Within HSE, Ga2PSb (Pmc21) is found to have a formation energy of -0.32 eV/atom.

TaRuRh2 (P4/mmm, tetragonal) was studied in PBEsol+SOC, where its density of states within about 0.2 eV of the Fermi level equals 0.780 states/eV per atom.